DFT results

reaction TaCp2N* → TaCp2* + N* on N-terminated ε-TaN(10-11) by rev-vdW-DF2 (remark: the saddle has no imaginary mode on a rigid slab; the barrier may be far too high, as the path may not begin at the reactant's lowest pose) → Ta-N distance in the transition state (breaking bond) 2.25 Å, net Bader charge on the adsorbate in the transition state -1.48 e, zero-point correction to the forward barrier 0.01 eV